GGA-PBEsol predicts that a single Si vacancy at the Si-terminated C11b-MoSi2(001) surface (bulk-terminated, minimum-surface-energy termination) (remark: the same calculation in r2SCAN missed its lab check on pure metals' adatoms; this ideal face wouldn't be stable in equilibrium; may not be converged with the cell's size) has a diffusion activation energy Q = E_f + Em, stoichiometric crystal at 300 °C of 1.62 eV.